Ga2Te2IBr (#8); r²SCAN+rVV10; quadrupole coupling size (Br) 314 MHz; highest NQR line (Br) 157 MHz
Y6AgTe5 (#12); r²SCAN+rVV10; mean Bader basin volume (Ag) 38.1 Å³; mean Bader basin volume (Y) 17.2 Å³; mean Bader basin volume (Te) 40.7 Å³
YCu3V4O12 (#12); r²SCAN+U; mean Bader charge (Y) 2.24 e; mean Bader charge (Cu) 1.15 e; mean Bader charge (V) 2.18 e; mean Bader charge (O) -1.20 e
AgSe6Br2 (#2); HSE06; sizes of the largest moments within atomic spheres (Ag) 0.24 μB; sizes of the largest moments within atomic spheres (Br) 0.11 μB; sizes of the largest moments within atomic spheres (Se) 0.10 μB
KSrB12 (#225); r²SCAN; mean Bader basin volume (K) 16.0 Å³; mean Bader basin volume (Sr) 16.8 Å³; mean Bader basin volume (B) 9.6 Å³
WRh2 (Pnma); r²SCAN; mean Bader charge (W) 0.95 e; mean Bader charge (Rh) -0.48 e
LaMg3Sb3 (#148); HSE06; computed band gap 1.14 eV
CuSn3As4 (Pmn21); r²SCAN+rVV10; mean Bader charge (Cu) 0.22 e; mean Bader charge (Sn) 0.73 e; mean Bader charge (As) -0.60 e
Pd5PtGa2 (Pbam); r²SCAN; field gradient Vzz (Ga) 0.32 ×10²¹ V/m²; field gradient's asymmetry (Ga) 0.10; quadrupole coupling size (Ga) 1.32 MHz; highest NQR line (Ga) 0.663 MHz
In5Sn (#155); r²SCAN; states at the Fermi level per eV per atom of its element (In 5s) 0.13; states at the Fermi level per eV per atom of its element (In 5p) 0.31; states at the Fermi level per eV per atom of its element (Sn 5s) 0.080; states at the Fermi level per eV per atom of its element (Sn 5p) 0.51
Hf3ZrSe8 (R-3m); r²SCAN+rVV10; bulk over shear modulus 1.86; longitudinal sound speed 2.93 km/s; transverse sound speed 1.64 km/s; mean sound speed 1.82 km/s; Debye temperature 183 K; minimum lattice thermal conductivity 0.39 W/(m K)
La2MgNbO6 (#148); r²SCAN; formation energy -3.33 eV/atom
MnSb4SeS6 (#12); r²SCAN+rVV10; bulk over shear modulus 1.67; longitudinal sound speed 3.53 km/s; transverse sound speed 2.04 km/s; mean sound speed 2.26 km/s; Debye temperature 233 K; minimum lattice thermal conductivity 0.51 W/(m K)
Ba3PTe (#11); r²SCAN+rVV10; mean Bader basin volume (Ba) 39.0 Å³; mean Bader basin volume (P) 44.6 Å³; mean Bader basin volume (Te) 56.9 Å³
Ba2Cu2F7 (P-1); r²SCAN; elastic constant (C45) -5.5 GPa; elastic constant (C46) 1.4 GPa; elastic constant (C56) 3.2 GPa
Sc2AlB6 (#55); r²SCAN; states at the Fermi level per eV per atom of its element (Sc 3d) 0.37; states at the Fermi level per eV per atom of its element (Al 3p) 0.037; states at the Fermi level per eV per atom of its element (B 2p) 0.091